{"compound": "La2TiBiO6", "space_group": "P4/mmm", "method": "revTPSS", "remark": "doubtful", "N(E) within ~0.2 eV of EF [states/eV per atom]": 0.442}
{"compound": "LaHgAl3", "space_group": "I4mm", "method": "r²SCAN", "remark": "doubtful", "N(E) within ~0.2 eV of EF [states/eV per atom]": 0.346}
{"compound": "ordered Hf0.5Ti0.5N", "space_group": "P4/mmm", "method": "GGA-PBEsol", "N(E) within ~0.2 eV of EF [states/eV per atom]": 0.400, "mean carrier speed at the Fermi energy [10⁵ m/s]": 7.478, "Voigt–Reuss–Hill shear modulus [GPa]": 186.5, "isotropic Young's modulus in the Voigt–Reuss–Hill (VRH) scheme [GPa]": 460.8, "c11 [GPa]": 527.4, "c12 [GPa]": 220.2}
{"compound": "ZrNbO4", "space_group": "P4/mmm", "system": "+1.12% shear, axes [110] and [001]", "method": "GGA-PBE", "N(E) within ~0.2 eV of EF [states/eV per atom]": 0.721}
{"compound": "InAlNSb", "space_group": "R3m", "method": "GGA-PBEsol", "N(E) within ~0.2 eV of EF [states/eV per atom]": 0.246}
{"compound": "ScNbFe4", "space_group": "F-43m", "method": "GGA-PBE", "N(E) within ~0.2 eV of EF [states/eV per atom]": 0.848, "spin polarisation in the vicinity of the Fermi level [%]": -14.93, "maximum local spin moment [μ_B]": 1.762}
{"compound": "MnCoPt4Al2", "space_group": "R-3m", "method": "GGA-PBEsol", "N(E) within ~0.2 eV of EF [states/eV per atom]": 0.895, "spin polarisation in the vicinity of the Fermi level [%]": -52.96, "maximum local spin moment [μ_B]": 3.683}
{"compound": "NbW3S8", "system": "2D form, uniaxial Δa/a0 = -1.2%, with a the shortest lattice vector", "method": "r²SCAN", "N(E) within ~0.2 eV of EF [states/eV per atom]": 0.301}